Calculated properties

Within RPBE ΔSCF on r2SCAN+rVV10 geometries, a surface Rh atom (bonded to H and 9 Rh, and to C and Pt of the adsorbate; 0.1 Å above the adsorbate-free surface's top heavy atom) beside intact adsorbed Pt(MeCp)Me3 on adsorbate-free Rh (111) facet (at a coverage of 1.01/nm²) (remark: its lab check passed, but had no case like this; partly dissociated, with a bond stretched by over 18%) is found to have a binding energy of the Rh 3d5/2 photoemission line (zero at the Fermi level, calibrated using one measured line) of 307.12 eV and a Rh 3d5/2 binding energy shift relative to the substrate peak of -0.10 eV.